Calculations on Ge2 La1 Mn1 Ti1 (I-4m2) with r2SCAN yield a net magnetic moment μ of 0.00 Bohr magnetons per atom.
Calculations on TiTa2Se4S2 (P3m1) with r2SCAN+rVV10 yield a net magnetic moment μ of 0.17 Bohr magnetons per atom.